Computed values

| Formula | Case | Functional | Remark | Result |
|---|---|---|---|---|
| (100)-(2×1) Si0.5Ge0.5 with one H on each dimer atom | etch step (*Ge)(*GeH)(*Si)SiF + HF(g) + H2O(g) → (*Ge)(*Si)SiF2 + *GeH2 + H2O(g) (HF breaking the Si-Ge dimer bond, with H2O as the proton's relay), 1.22 nm² cell, Si site starting with bonds of 1.61 Å to F, 2.36 Å to another Si, and 2.39 and 2.45 Å to Ge | RPBE//r²SCAN+rVV10 | not checked against measurements; one random arrangement of the alloy | co-adsorption energy of both molecules before reaction (negative if bound) -0.25 eV; reaction energy (from the separated reactants to the separated products) -0.93 eV; reaction energy (from the separated reactants to the adsorbed products, before desorption) -0.89 eV; desorption energy of the gaseous product -0.04 eV |
| a-SiO2 with 4.1 OH/nm² | etch step (*O)3Si(OH) + HF(g) + NH3(g) → (*O)2SiF(OH) + *OH + NH3(g) (HF breaking the Si-O back bond, with NH3 as the proton's relay), site with one Si atom initially bonded to four O atoms (1.60, 1.63, 1.64, 1.64 Å), 1.45 nm² surface cell | HSE06-D3(BJ)//r²SCAN+rVV10 | not checked against measurements; one patch of a glass that a learned potential made; one site of one small amorphous model; the surface is metastable, as it has a lower form | co-adsorption energy of both molecules before reaction (negative if bound) -1.76 eV; reaction energy (from the separated reactants to the separated products) -0.74 eV; reaction energy (from the separated reactants to the separated products, at the best site found) -1.56 eV; reaction energy (from the separated reactants to the adsorbed products, before desorption) -1.45 eV |
| Si(100)-(2×1), with one OH and one H on each dimer, and every OH on the same side of the row | etch step (*Si)2(*SiH)Si(OH) + H2O(g) + H2O(g) → (*Si)2Si(OH)2 + *SiH2 + H2O(g) (H2O breaking the Si-Si dimer bond, with a second H2O as the proton's relay), 1.18 nm² cell | rev-vdW-DF2//r²SCAN+rVV10 | not checked against measurements | co-adsorption energy of both molecules before reaction (negative if bound) -1.31 eV; reaction energy (from the separated reactants to the separated products) -0.91 eV; reaction energy (from the separated reactants to the adsorbed products, before desorption) -1.20 eV; desorption energy of the gaseous product 0.29 eV |
| β-Si3N4(0001) (NH2: 6.0 nm⁻², NH: 6.0 nm⁻²) | etch step (*N)2(*NH)Si(OH) + HF(g) + H2O(g) → (*N)2SiF(OH)···*NH2 + H2O(g) (HF adding across the Si-N back bond (to *NH), with H2O as the proton's relay), 1.50 nm² supercell | HSE06-D3(BJ)//r²SCAN+rVV10 with a CCSD(T) cluster correction | not checked against measurements | co-adsorption energy of both molecules before reaction (negative if bound) -1.11 eV; reaction energy (from the separated reactants to the separated products) 0.78 eV; reaction energy (from the separated reactants to the adsorbed products, before desorption) 0.13 eV |
| H-Ge(111) surface with each top Ge atom singly terminated | etch step (*Ge)3GeH + HF(g) + H2O(g) → (*Ge)3GeF + H2(g) + H2O(g) (HF replacing H, with H2O as the proton's relay), 1.25 nm² supercell | HSE06-D3(BJ)//r²SCAN+rVV10 with a CCSD(T) cluster correction | not checked against measurements | co-adsorption energy of both molecules before reaction (negative if bound) -0.55 eV; reaction energy (from the separated reactants to the separated products) -0.24 eV; reaction energy (from the separated reactants to the adsorbed products, before desorption) -0.58 eV; desorption energy of both gaseous products 0.34 eV |
| AlN(10-10) surface with one terminal Al-F bond per top-layer Al and one terminal N-H bond per top-layer N | etch step *Al + *NH + HCl(g) + H2O(g) → *Al-Cl + *NH-H + H2O(g) (HCl splitting its H-Cl bond over Al and NH, with H2O as the proton's relay), 0.93 nm² supercell | HSE06-D3(BJ)//r²SCAN+rVV10 | not checked against measurements | co-adsorption energy of both molecules before reaction (negative if bound) -1.07 eV; reaction energy (from the separated reactants to the separated products) 1.57 eV; reaction energy (from the separated reactants to the adsorbed products, before desorption) 0.96 eV |